Calculated properties

We ran DD-r2SCAN on Li on Be's site next to a vacancy of Be in wurtzite BeO (space group P63mc) (in its lowest form at each charge) (remark: not checked against measurements) and found that its algebraically smallest eigenvalue of Pij, the elastic dipole tensor, in the 0 charge state (positive if the crystal expands) is 10.1 eV, its P2 (q = 0), elastic dipole tensor eigenvalue with P1 ≤ P2 ≤ P3 (positive for expansion) is 12.3 eV and its largest principal value of the elastic dipole tensor in charge state 0 (positive for lattice expansion) is 12.8 eV. When the gas-phase dissociative electron attachment e⁻ + LaCl2(OtBu) → LaCl2⁻ + OtBu is calculated with r2SCAN-D4//ωB97X-D3(BJ) (remark: not checked against measurements), the minimum energy thermochemically required for the reaction at 0 K is 3.67 eV. We ran HSE06-D3//r2SCAN+rVV10 on Ti(NMe2)4 adsorbed on a free monolayer of WS2 (adsorbed as the whole molecule, 0.72 per square nanometre) (remark: not checked against measurements) and found that its adsorbate binding energy Eb (more negative = stronger binding) is -1.03 eV. When randomly placed Sb atoms on Si sites in nickel monosilicide (NiSi) (space group Pnma, no. 62) (mean over directions with stationary atoms, defect-to-lattice-site ratio 3.1:100, or 6% of the silicon positions) is calculated with LDA + Kubo-Greenwood on PBEsol geometries (remark: over 15% unsure, as the sampled cells differ; the extrapolation to zero broadening is over 20% unsure), the residual electrical resistivity is 7.5 μΩ-cm and the concentration-normalised residual resistivity of the defects is 2.4 μΩ cm per % of sites. When the band of the N-C stretch of CH2 bonded to C and N (mixed with the rock of CH3 bonded to C; C-C stretch of CH3 bonded to C; one mode per cell) at the reacting site after the step N-Hf(NH2)(NEtMe)2* + NH3 → N-Hf(NH2)2(NEtMe)* + HNEtMe (earlier: Hf(NEtMe)4 binds at N-H and loses NEtMe as HNEtMe, then NH3 replaces the grafted group's NEtMe with NH2, releasing HNEtMe) on β-Si3N4(0001) with 6.0 NH2 and 6.0 NH per nm² (1.5 nm² cell) is calculated with PBEsol (remark: the product may have lower forms), the average interatomic distance in the bonds that stretch is 1.446 Å. When a Si dangling bond (backed by two Si and one Ge, a model of the Pb1 centre) near the interface of SiO2 on Si0.5Ge0.5(001) strained to the silicon lattice (1.0 Å into the Si0.5Ge0.5 from interface 1, total charge 0, reaction: Si• + HF → Si-F + H) is calculated with RPBE (remark: one path at one site in one model; the released atom ends up bonded, not free; not checked against measurements), the ΔE = E_final − E_initial is 0.35 eV. We ran RPBE on rescaled PBEsol geometries on the step along [1-12] on the (110) surface of rhodium (Rh) (space group Fm-3m, no. 225) (vicinal model: unreconstructed (11 9 -1), single-height steps, terrace width = 10.9 Å) (remark: the same calculation in r2SCAN+rVV10 missed its lab check) and found that its formation energy per step-edge period is 233 meV and its step energy per unit length is 49.4 meV/Å. When a Zn atom (bonded to 4 O; 3.96 Å from the defect) (the higher in coupling of 2 such) at an O vacancy (charge +2; the missing O was bonded to 1 Ga and 3 Zn; nearest metals Zn at 2.3 Å, Zn at 2.4 Å, Zn at 2.5 Å, Ga at 3.1 Å and Zn at 3.4 Å) in amorphous Ga-Zn oxide (Ga:Zn = 1:5) is calculated with LAK on r2SCAN geometries (remark: such values missed their lab check; a learned potential made the glass; includes a lasting rearrangement of the glass), the ⁶⁷Zn NQCC (C_Q) is 31.1 MHz.